r²SCAN+rVV10 shifted to the HSE06 gap predicts that TiSnF6 (#13) has a refractive index in the long-wavelength limit of 1.69, a high-frequency dielectric constant of 2.84, an optical constant n at 589 nm of 1.72, a long-wavelength birefringence of 0.050, an optical birefringence at 589 nm of 0.050 and a reciprocal dispersive power of 28.
r²SCAN+rVV10 shifted to the HSE06 gap predicts that Zn3AsBr3 (#6) has a refractive index in the long-wavelength limit of 2.19, a high-frequency dielectric constant of 4.78, an optical constant n at 589 nm of 2.32, a long-wavelength birefringence of 0.028, an optical birefringence at 589 nm of 0.083 and an absorption threshold for vertical transitions at α = 1 μm⁻¹ of 2.80 eV.
r²SCAN+U shifted to the HSE06 gap gives NaFeF3 (sodium iron trifluoride) (#63) a refractive index in the long-wavelength limit of 1.48, a high-frequency dielectric constant of 2.20, an optical constant n at 589 nm of 1.49, a long-wavelength birefringence of 0.009, an optical birefringence at 589 nm of 0.010 and a reciprocal dispersive power of 64.
r²SCAN+rVV10 shifted to the HSE06 gap predicts that Ra2PI (#166) has a refractive index in the long-wavelength limit of 2.31, a high-frequency dielectric constant of 5.35, an optical constant n at 589 nm of 2.64, a long-wavelength birefringence of 0.007, an optical birefringence at 589 nm of 0.067 and an absorption threshold for vertical transitions at α = 1 μm⁻¹ of 1.97 eV.
r²SCAN shifted to the HSE06 gap predicts that Na2ScInS4 (#10) has a refractive index in the long-wavelength limit of 2.35, a high-frequency dielectric constant of 5.54, an optical constant n at 589 nm of 2.51, a long-wavelength birefringence of 0.161, an optical birefringence at 589 nm of 0.232 and an absorption threshold for vertical transitions at α = 1 μm⁻¹ of 2.80 eV.
r²SCAN+rVV10 shifted to the HSE06 gap predicts that BaGdAgS3 (#63) has a refractive index in the long-wavelength limit of 2.44, a high-frequency dielectric constant of 5.97, an optical constant n at 589 nm of 2.59, a long-wavelength birefringence of 0.064, an optical birefringence at 589 nm of 0.079 and an absorption threshold for vertical transitions at α = 1 μm⁻¹ of 3.03 eV.
r²SCAN+rVV10 shifted to the HSE06 gap predicts that C15H14N2O6 (P-1) has a refractive index in the long-wavelength limit of 1.76, a high-frequency dielectric constant of 3.10, an optical constant n at 589 nm of 1.81, a long-wavelength birefringence of 0.305, an optical birefringence at 589 nm of 0.353 and a reciprocal dispersive power of 19.
r²SCAN shifted to the HSE06 gap predicts that ZrSnSi2O7 (#5) has a refractive index in the long-wavelength limit of 1.95, a high-frequency dielectric constant of 3.80, an optical constant n at 589 nm of 2.00, a long-wavelength birefringence of 0.096, an optical birefringence at 589 nm of 0.109 and a reciprocal dispersive power of 26.
r²SCAN+rVV10 shifted to the HSE06 gap gives FrAlS2 (#15) a refractive index in the long-wavelength limit of 1.93, a high-frequency dielectric constant of 3.72, an optical constant n at 589 nm of 1.98, a long-wavelength birefringence of 0.055, an optical birefringence at 589 nm of 0.060 and a reciprocal dispersive power of 28.
r²SCAN+U shifted to the HSE06 gap predicts that Cs2WF6 (P-3m1) has a refractive index in the long-wavelength limit of 1.59, a high-frequency dielectric constant of 2.52, an optical constant n at 589 nm of 1.61, a long-wavelength birefringence of 0.023, an optical birefringence at 589 nm of 0.032 and an absorption threshold for vertical transitions at α = 1 μm⁻¹ of 5.97 eV.
r²SCAN+U shifted to the HSE06 gap predicts that LiCr2AsO6 (#146) has a refractive index in the long-wavelength limit of 2.05, a high-frequency dielectric constant of 4.21, an optical constant n at 589 nm of 2.10, a long-wavelength birefringence of 0.005, an optical birefringence at 589 nm of 0.009 and a reciprocal dispersive power of 31.
r²SCAN shifted to the HSE06 gap predicts that RbMgPO4 (rubidium magnesium phosphate) (#62) has a refractive index in the long-wavelength limit of 1.50, a high-frequency dielectric constant of 2.26, an optical constant n at 589 nm of 1.51, a long-wavelength birefringence of 0.006, an optical birefringence at 589 nm of 0.006 and a reciprocal dispersive power of 76.
r²SCAN+U+rVV10 shifted to the HSE06 gap predicts that Ba2CoBr6 (#14) has a refractive index in the long-wavelength limit of 1.89, a high-frequency dielectric constant of 3.58, an optical constant n at 589 nm of 1.93, a long-wavelength birefringence of 0.018, an optical birefringence at 589 nm of 0.018 and a reciprocal dispersive power of 31.
r²SCAN+rVV10 shifted to the HSE06 gap predicts that C10H10CoI (#63) has a refractive index in the long-wavelength limit of 1.88, a high-frequency dielectric constant of 3.53, an optical constant n at 589 nm of 1.94, a long-wavelength birefringence of 0.246, an optical birefringence at 589 nm of 0.336 and a reciprocal dispersive power of 15.
r²SCAN shifted to the HSE06 gap gives rhombohedral silver fulminate (AgCNO) a refractive index in the long-wavelength limit of 1.95, a high-frequency dielectric constant of 3.80, an optical constant n at 589 nm of 2.02, a long-wavelength birefringence of 0.498, an optical birefringence at 589 nm of 0.545 and a reciprocal dispersive power of 19.
r²SCAN+rVV10 shifted to the HSE06 gap gives Rb8I3BrCl4 (#166) a refractive index in the long-wavelength limit of 1.63, a high-frequency dielectric constant of 2.65, an optical constant n at 589 nm of 1.65, a long-wavelength birefringence of 0.006, an optical birefringence at 589 nm of 0.006 and a reciprocal dispersive power of 35.